Simulation summary

| Formula | Symmetry | Method | Remark | Energy of mixing ΔE_mix (reference states: MoN and TiN, both in space group Pm-3m) [meV atom⁻¹] |
|---|---|---|---|---|
| TiMo5N6 | I4/mmm, #139 | DFT (LDA) | doubtful: it includes the strain energy of another functional's geometry | -34.76 |